Calculated properties

According to r2SCAN shifted to the HSE06 gap, monoclinic La₂ZnTiO₆ (lanthanum zinc titanium oxide) in P2₁/c, No. 14 has a direct absorption edge (α = 1 μm⁻¹) of 4.80 eV, a calculated onset energy in excess of the band gap Eg of 0.11 eV, a direct absorption edge (α = 10 μm⁻¹) of 5.01 eV, a direct absorption coefficient at 589 nm of 0.00 per μm and a theoretical maximum power conversion efficiency of a 0.5 μm thick solar cell from direct absorption of 0.0 %. At the r2SCAN+U level, Na2FeAlSi4O12 in C2 shows a spacing between the uppermost valence band and the next one of like spin of 0.10 eV.